DFT results

Ga₃ScO₆ (R3̄)
functional: r2SCAN+rVV10
remark: doubtful: it includes the strain energy of another functional's geometry
configurational energy relative to the ordered R3 structure containing 50% unlike pairs: -1.842 meV/atom

ordered TiS₁.₅Se₀.₅, 2D slab, uniaxially strained by -1% along a shortest lattice vector
functional: DFT-PBE
remark: doubtful
E_vac − E_CBM: 5.9 eV

ordered Cd₀.₅Hg₀.₅S₀.₅Te₀.₅ (R3m), +3% (0001) biaxial strain
functional: PET-OMAD-S (machine-learned potential)
lowest ω_opt(Γ) (< 0 if imaginary): 20.08 1/cm

RhNiAl₂ (P4/mmm), +2.4% [001] uniaxial strain, lateral dimensions fixed
functional: MACE-MPA-0 (machine-learned potential)
strain energy per atom: 5.636 meV/atom
uniaxial stress (+ tensile, − compressive): 5.640 GPa

GaSbSe₂Te, 2D slab
functional: DFT (LDA)
remark: doubtful
E_vac − E_CBM: 5.1 eV

Pb2SnGeS6 (Amm2)
functional: MACE-MPA-0 (machine-learned potential)
remark: doubtful: it relaxed to a cell whose proportions differ from the given one's by over 8%
lowest ω_opt(Γ) (< 0 if imaginary): 23.69 1/cm

MnCoNi₂ (Pmmm), +1% strain applied along the [001] axis
functional: DFT-PBEsol
first-shell Co bond distance (max.): 2.495 Å
average lateral strain: -0.239 %

MgTl₂C₂ (P3̄m1)
functional: revPBE
mean atomic volume: 18 Å3/atom